Computed values

According to HSE06, a Sn atom occupying a Ga lattice site (Sn_{Ga}) in CuAu-I GaAlAs2 (ordered alloy) has a nearest-neighbour distance dNN of Sn (neighbour: As), charge +1 of 2.58 Å and a Sn dopant offset from the lattice site at q = +1 of 0.00 Å.